DFT results

Task: estimate the r2SCAN meta-GGA result for Ca2Cu9Sr [C2/m].
Answer: calculated energy gap 0.00 eV

Task: estimate the HISS result for the (11-20) facet of Mo3NiRu2 [P-6m2] (film thickness 4.1 Å).
Answer: calculated energy gap 0.00 eV

Task: estimate the WC result for Ga4V2Zr [I4/mmm].
Answer: calculated energy gap 0.00 eV

Q: What does HSE06 hybrid DFT give for the (100) surface of ScNiSi3 [Cmmm] (3.8 Å film)?
A: The calculated energy gap is 0.00 eV.

Task: estimate the HSE06 hybrid DFT result for Pd3Ta2 [I4/mmm].
Answer: calculated energy gap 0.00 eV

Task: estimate the DFT (PBEsol) result for ordered Mg0.5Zn0.5Zr2 [P4/mmm].
Answer: calculated energy gap 0.00 eV

Q: What does HSE06+D3 give for Pt3S4SeTe [R3]?
A: The calculated energy gap is 0.63 eV.

Task: estimate the TM result for a (110) film of HfCu2In (about 9 Å thick).
Answer: calculated energy gap 0.00 eV

Task: estimate the HISS result for the (010) facet of Cs2K2O4Os [C2/m] (film thickness 12.8 Å).
Answer: calculated energy gap 2.03 eV

Task: estimate the DFT (PBEsol) result for the (100) facet of CuHfSi2 [P4/nmm] (film thickness 7.3 Å).
Answer: calculated energy gap 0.00 eV

Task: estimate the r2SCAN meta-GGA result for the (11-20) facet of ordered In0.75Ga0.25As0.25Sb0.75 [R3m] (film thickness 8.9 Å).
Answer: calculated energy gap 1.02 eV

Task: estimate the vdW-DF-cx result for Ba5I6S3Sr [Cm].
Answer: calculated energy gap 2.94 eV